Calculated properties

We ran r2SCAN meta-GGA on lithium at the aluminum position (Li_{Al}) in InAl7N8 (No. 8) (alloy with ordered site occupancy, 2a crystallographic site with 4 adjacent nitrogen atoms, 1.91 Å away on average) (remark: this charge state isn't settled) and found that its Bader charge of the Li atom (defect charge +4) is 0.88 e, its Bader charge of the Li atom (defect charge +3) is 0.87 e, its Bader charge of the Li atom (defect charge +2) is 0.87 e and its Bader charge of the Li atom (defect charge -2) is 0.87 e.